First-principles data

| crystal | space group | system | method | remark | surface energy per unit area [J/m²] |
|---|---|---|---|---|---|
| RuPtNi₂ | P4/mmm | (1 1 0) facet, d_slab = 7.4 Å | DFT (PBEsol) | - | 2.72 |
| NaCl-type ThC | - | (0 0 1) facet, d_slab = 10.6 Å | rMS-RPBEl | doubtful: it includes the strain energy of another functional's geometry | 0.81 |
| MnCoGe | P6̄2m | (101̄0) facet, d_slab = 5.3 Å | r2SCAN meta-GGA | - | 1.69 |
| NiBi₂ | Pa3̄ | (0 0 1) facet, d_slab = 9.7 Å | rev-vdW-DF2 | doubtful: it includes the strain energy of another functional's geometry | 0.50 |
| Hf₄Se | I4̄2d | (1 0 0) facet, d_slab = 16.5 Å | r2SCAN meta-GGA | - | 1.65 |
| Al₆P₅Sb | C2 | (1 0 0) facet, d_slab = 5.9 Å | BEEF-vdW | doubtful: it includes the strain energy of another functional's geometry | 1.01 |
| GaAl4AsSb4 | R3m | (11-20) surface, 6.4 Å film | vdW-DF3-opt2 | doubtful: it includes the strain energy of another functional's geometry | 0.69 |
| Li₂BaSrBi₂ | P3̄m1 | (112̄0) facet, d_slab = 4.9 Å | r²SCAN+SOC | doubtful: it includes the strain energy of another functional's geometry | 0.55 |
| Ba₄Mg₃Ag | P4/mmm | (1 1 0) facet, d_slab = 14.8 Å | DFT-LDA | doubtful: it includes the strain energy of another functional's geometry | 0.64 |
| CaHgSn | P6₃mc | (101̄0) facet, d_slab = 4.2 Å | r²SCAN+SOC | doubtful: it includes the strain energy of another functional's geometry | 0.84 |
| ScTi₂Ga₄ | I4/mmm | (1 0 1) facet, d_slab = 4.2 Å | BEEF-vdW | doubtful: it includes the strain energy of another functional's geometry | 1.43 |
| La₂Ni₃Si₂ | C2/m | (0 0 1) facet, d_slab = 11.9 Å | HISS+SOC | doubtful: it includes the strain energy of another functional's geometry | 1.31 |
| RbIO₃ | Pmn2₁ | (1 1 0) facet, d_slab = 10.9 Å | r2SCAN meta-GGA | - | 0.28 |
| FePt₂Ga | I4/mmm | (1 0 0) facet, d_slab = 5.8 Å | r2SCAN meta-GGA | doubtful: the run may have ended in a false, metastable or unconverged electronic or spin state | 1.81 |
| Cd₂HgSe₂Te | Cm | (0 1 0) facet, d_slab = 11.0 Å | Stillinger-Weber (force field) | - | 0.62 |
| AuCu₂InSn₄ | P3̄m1 | (112̄0) facet, d_slab = 10.8 Å | HSE06 hybrid DFT | doubtful: it includes the strain energy of another functional's geometry | 0.58 |
| Ga2PSb | I-42d | (110) surface, 8.2 Å film | r²SCAN+D3(BJ) | - | 0.84 |
| Fe2Pd8Sb | C2/m | (001) surface, 11.8 Å film | DFT (PBEsol) | - | 2.05 |
| ZrIrCuAl | F4̄3m | (1 1 0) facet, d_slab = 4.4 Å | HSE06 hybrid DFT | doubtful: it includes the strain energy of another functional's geometry | 1.66 |
| SrCa2MgAu4 | R-3m | (10-10) surface, 7.2 Å film | r²SCAN+D3(BJ)-ATM | doubtful: it includes the strain energy of another functional's geometry | 0.88 |
| TiNiSi | P6̄2m | (101̄0) facet, d_slab = 20.9 Å | BEEF-vdW | doubtful: it includes the strain energy of another functional's geometry | 2.64 |
| Mg₇Zn₂Al₂ | C2/m | (0 1 0) facet, d_slab = 8.2 Å | r2SCAN meta-GGA | - | 0.85 |
| Ga₂Al₃N₅ | I4/mmm | (1 1 0) facet, d_slab = 8.2 Å | r2SCAN meta-GGA | - | 1.30 |
| SnAu | Pm3̄m | (1 1 0) facet, d_slab = 9.9 Å | HSE06 hybrid DFT | doubtful: it includes the strain energy of another functional's geometry | 0.38 |